We ran r2SCAN on YRhGa3 (Pm-3m, no. 221) and found that its electrons per atom (filled shells, Y 4d) is 2.3, its band centre from the Fermi level (filled shells, Y 4d) is -2.77 eV, its electrons per atom (filled shells, Rh 4d) is 8.3, its band centre from the Fermi level (filled shells, Rh 4d) is -2.80 eV, its electrons per atom (filled shells, Ga 4s) is 1.1 and its band centre from the Fermi level (filled shells, Ga 4s) is -6.75 eV. We ran r2SCAN on parakeldyshite (Na2ZrSi2O7) and found that its electrons per atom (filled shells, Zr 4d) is 1.7, its band centre from the valence band top (filled shells, Zr 4d) is -3.22 eV, its electrons per atom (filled shells, Si 3p) is 0.9, its band centre from the valence band top (filled shells, Si 3p) is -3.91 eV, its electrons per atom (filled shells, O 2p) is 5.1 and its band centre from the valence band top (filled shells, O 2p) is -2.27 eV. We ran r2SCAN+rVV10 on Rb3ScSb2 (Ibam, no. 72) and found that its electrons per atom (filled shells, Sb 5p) is 4.5 and its band centre from the valence band top (filled shells, Sb 5p) is -1.11 eV. When La2IrAl3 (R-3m, no. 166) is calculated with r2SCAN, the electrons per atom (filled shells, Al 3p) is 2.1 and the band centre from the Fermi level (filled shells, Al 3p) is -2.83 eV. When MgCo3O6 (C2, no. 5) is calculated with r2SCAN+U, the electrons per atom (filled shells, Co 3d) is 7.1, the band centre from the valence band top (filled shells, Co 3d) is -2.49 eV, the electrons per atom (filled shells, O 2p) is 5.0 and the band centre from the valence band top (filled shells, O 2p) is -3.26 eV. When Sc3Ru2Si4 (C2/m) is calculated with r2SCAN, the electrons per atom (filled shells, Sc 3d) is 1.9, the band centre from the Fermi level (filled shells, Sc 3d) is -2.14 eV, the electrons per atom (filled shells, Ru 4d) is 7.6, the band centre from the Fermi level (filled shells, Ru 4d) is -2.82 eV, the electrons per atom (filled shells, Si 3p) is 2.9 and the band centre from the Fermi level (filled shells, Si 3p) is -3.49 eV. We ran r2SCAN on PrRhGe (Pnma, no. 62) and found that its electrons per atom (filled shells, Ge 4p) is 2.8 and its band centre from the Fermi level (filled shells, Ge 4p) is -2.88 eV. When La2YCu2Al7 (R-3m, no. 166) is calculated with r2SCAN, the electrons per atom (filled shells, Cu 3d) is 9.7, the band centre from the Fermi level (filled shells, Cu 3d) is -3.76 eV, the electrons per atom (filled shells, Al 3p) is 2.3 and the band centre from the Fermi level (filled shells, Al 3p) is -3.08 eV. When MnCoGe (P4/nmm, no. 129) is calculated with r2SCAN, the electrons per atom (filled shells, Mn 3d) is 5.6, the band centre from the Fermi level (filled shells, Mn 3d) is -2.91 eV, the electrons per atom (filled shells, Co 3d) is 8.0, the band centre from the Fermi level (filled shells, Co 3d) is -1.78 eV, the electrons per atom (filled shells, Ge 4s) is 1.5 and the band centre from the Fermi level (filled shells, Ge 4s) is -9.35 eV. We ran r2SCAN on MgNi2Ga2 (P-3m1) and found that its electrons per atom (filled shells, Ni 3d) is 9.0, its band centre from the Fermi level (filled shells, Ni 3d) is -1.79 eV, its electrons per atom (filled shells, Ga 4s) is 1.2, its band centre from the Fermi level (filled shells, Ga 4s) is -6.71 eV, its electrons per atom (filled shells, Ga 4p) is 2.5 and its band centre from the Fermi level (filled shells, Ga 4p) is -3.32 eV. When BaLaAg2Sb2 (P-3m1) is calculated with r2SCAN+rVV10, the electrons per atom (filled shells, Ba 5p) is 6.0, the band centre from the Fermi level (filled shells, Ba 5p) is -14.44 eV, the electrons per atom (filled shells, La 5d) is 2.3, the band centre from the Fermi level (filled shells, La 5d) is -2.59 eV, the electrons per atom (filled shells, La 4f) is 0.2 and the band centre from the Fermi level (filled shells, La 4f) is -2.30 eV. When ScHf2NbC4 (P2/m, no. 10) is calculated with r2SCAN, the electrons per atom (filled shells, Sc 3d) is 1.8, the electrons per atom (filled shells, Hf 5d) is 2.8, the electrons per atom (filled shells, Nb 4d) is 3.7, the electrons per atom (filled shells, C 2p) is 3.3 and the band centre from the Fermi level (filled shells, C 2p) is -2.79 eV. When Y6SbP3S2 (C2/m, no. 12) is calculated with r2SCAN, the electrons per atom (filled shells, Y 4d) is 2.0, the electrons per atom (filled shells, Sb 5s) is 1.5, the band centre from the Fermi level (filled shells, Sb 5s) is -9.70 eV, the electrons per atom (filled shells, Sb 5p) is 3.8, the band centre from the Fermi level (filled shells, Sb 5p) is -2.70 eV and the electrons per atom (filled shells, P 3p) is 4.0. We ran r2SCAN on Hf2TiInC (P4/mmm, no. 123) and found that its electrons per atom (filled shells, In 5p) is 2.6, its band centre from the Fermi level (filled shells, In 5p) is -2.82 eV, its electrons per atom (filled shells, C 2p) is 3.4 and its band centre from the Fermi level (filled shells, C 2p) is -3.93 eV. When RhIrCuSn (F-43m, no. 216) is calculated with r2SCAN, the electrons per atom (filled shells, Sn 5s) is 1.3, the band centre from the Fermi level (filled shells, Sn 5s) is -8.79 eV, the electrons per atom (filled shells, Sn 5p) is 2.7 and the band centre from the Fermi level (filled shells, Sn 5p) is -4.60 eV. We ran r2SCAN+rVV10 on C10H10CuN2O4 (P-1, no. 2) and found that its electrons per atom (filled shells, C 2p) is 2.4, its band centre from the valence band top (filled shells, C 2p) is -5.60 eV, its electrons per atom (filled shells, O 2p) is 4.7 and its band centre from the valence band top (filled shells, O 2p) is -4.23 eV. We ran r2SCAN+rVV10 on C15H13ClO5 (P-1, no. 2) and found that its electrons per atom (filled shells, Cl 3p) is 5.0 and its band centre from the valence band top (filled shells, Cl 3p) is -3.96 eV. When Sn2GeAsP2 (Fmm2, no. 42) is calculated with r2SCAN, the electrons per atom (filled shells, As 4s) is 1.6, the band centre from the Fermi level (filled shells, As 4s) is -11.05 eV, the electrons per atom (filled shells, As 4p) is 3.5, the band centre from the Fermi level (filled shells, As 4p) is -3.52 eV, the electrons per atom (filled shells, P 3p) is 3.6 and the band centre from the Fermi level (filled shells, P 3p) is -3.68 eV. When Ca2Cu2Zn (Immm, no. 71) is calculated with r2SCAN, the electrons per atom (filled shells, Cu 3d) is 9.8, the band centre from the Fermi level (filled shells, Cu 3d) is -3.07 eV, the electrons per atom (filled shells, Zn 3d) is 10 and the band centre from the Fermi level (filled shells, Zn 3d) is -7.28 eV. When CaLa4Y3S8 (R-3m, no. 166) is calculated with r2SCAN, the electrons per atom (filled shells, La 5d) is 2.2, the electrons per atom (filled shells, La 4f) is 0.2, the band centre from the Fermi level (filled shells, La 4f) is -2.54 eV, the electrons per atom (filled shells, Y 4d) is 2.0, the electrons per atom (filled shells, S 3p) is 4.7 and the band centre from the Fermi level (filled shells, S 3p) is -4.94 eV. When In(O2)F4 (C2/m, no. 12) is calculated with r2SCAN+rVV10, the electrons per atom (filled shells, F 2p) is 5.6 and the band centre from the valence band top (filled shells, F 2p) is -1.77 eV. We ran r2SCAN on TiP3TeO12 (R3c) and found that its electrons per atom (filled shells, Te 5p) is 1.5, its band centre from the Fermi level (filled shells, Te 5p) is -8.99 eV, its electrons per atom (filled shells, O 2p) is 4.9 and its band centre from the Fermi level (filled shells, O 2p) is -4.73 eV. We ran r2SCAN on Rb2Al2O(BO3)2 (P21/c) and found that its electrons per atom (filled shells, Rb 4p) is 6.0, its band centre from the valence band top (filled shells, Rb 4p) is -8.88 eV, its electrons per atom (filled shells, Al 3p) is 0.7, its band centre from the valence band top (filled shells, Al 3p) is -3.61 eV, its electrons per atom (filled shells, B 2p) is 1.1 and its band centre from the valence band top (filled shells, B 2p) is -4.28 eV. We ran r2SCAN on ZnBeCr4S8 (F-43m) and found that its electrons per atom (filled shells, Zn 3d) is 10, its band centre from the valence band top (filled shells, Zn 3d) is -6.73 eV, its electrons per atom (filled shells, Cr 3d) is 4.7, its band centre from the valence band top (filled shells, Cr 3d) is -2.11 eV, its electrons per atom (filled shells, S 3p) is 4.7 and its band centre from the valence band top (filled shells, S 3p) is -3.02 eV. When C14H10BrNO2 (Cc, no. 9) is calculated with r2SCAN+rVV10, the electrons per atom (filled shells, C 2p) is 2.7, the band centre from the valence band top (filled shells, C 2p) is -5.07 eV, the electrons per atom (filled shells, H 1s) is 0.7, the band centre from the valence band top (filled shells, H 1s) is -5.96 eV, the electrons per atom (filled shells, O 2p) is 4.5 and the band centre from the valence band top (filled shells, O 2p) is -4.21 eV. We ran r2SCAN+rVV10 on Ca3Pd4Bi8 (Pbam, no. 55) and found that its electrons per atom (filled shells, Pd 4d) is 9.4, its band centre from the Fermi level (filled shells, Pd 4d) is -3.21 eV, its electrons per atom (filled shells, Bi 6s) is 1.9, its band centre from the Fermi level (filled shells, Bi 6s) is -10.96 eV, its electrons per atom (filled shells, Bi 6p) is 3.5 and its band centre from the Fermi level (filled shells, Bi 6p) is -2.81 eV. When perfluoropentacene (C22F14) (P21/c, no. 14) is calculated with r2SCAN+rVV10, the electrons per atom (filled shells, C 2p) is 2.2, the band centre from the valence band top (filled shells, C 2p) is -6.87 eV, the electrons per atom (filled shells, F 2p) is 5.0 and the band centre from the valence band top (filled shells, F 2p) is -7.57 eV. We ran r2SCAN+U on Sr3CaCoO6 (R-3c) and found that its electrons per atom (filled shells, Co 3d) is 6.9, its band centre from the valence band top (filled shells, Co 3d) is -3.33 eV, its electrons per atom (filled shells, O 2p) is 5.2 and its band centre from the valence band top (filled shells, O 2p) is -1.67 eV. We ran r2SCAN on Sr2ZnPdO5 (Cmc21) and found that its electrons per atom (filled shells, Zn 3d) is 9.9, its band centre from the valence band top (filled shells, Zn 3d) is -4.84 eV, its electrons per atom (filled shells, Pd 4d) is 8.0, its band centre from the valence band top (filled shells, Pd 4d) is -3.88 eV, its electrons per atom (filled shells, O 2p) is 5.1 and its band centre from the valence band top (filled shells, O 2p) is -2.40 eV. When Li3MnFeO6 (C2, no. 5) is calculated with r2SCAN+U, the electrons per atom (filled shells, Mn 3d) is 4.8, the band centre from the valence band top (filled shells, Mn 3d) is -3.54 eV, the electrons per atom (filled shells, Fe 3d) is 5.6, the band centre from the valence band top (filled shells, Fe 3d) is -5.36 eV, the electrons per atom (filled shells, O 2p) is 5.0 and the band centre from the valence band top (filled shells, O 2p) is -2.43 eV. We ran r2SCAN on Mg8Zn (I4/mmm, no. 139) and found that its electrons per atom (filled shells, Zn 3d) is 10 and its band centre from the Fermi level (filled shells, Zn 3d) is -7.36 eV. When C12H36AlCl3O6S6 (R-3) is calculated with r2SCAN+rVV10, the electrons per atom (filled shells, O 2p) is 4.9, the band centre from the valence band top (filled shells, O 2p) is -3.82 eV, the electrons per atom (filled shells, S 3p) is 2.7, the band centre from the valence band top (filled shells, S 3p) is -4.66 eV, the electrons per atom (filled shells, Cl 3p) is 5.8 and the band centre from the valence band top (filled shells, Cl 3p) is -0.27 eV.